{"compound": "monoclinic mercuric bromoiodide", "space_group": "Cm", "method": "r²SCAN+D4", "energy of formation [eV/atom]": -0.44}
{"compound": "rhombohedral ordered Ga0.25Al0.75", "space_group": "R-3m", "method": "r2SCAN", "computed band gap [eV]": 0.00}
{"compound": "triclinic LiHB2O4", "space_group": "P1", "method": "r²SCANh", "energy of formation [eV/atom]": -2.27}
{"compound": "MnCrMoO6", "space_group": "P42nm", "method": "r2SCAN", "volume [Å³/atom]": 10.1}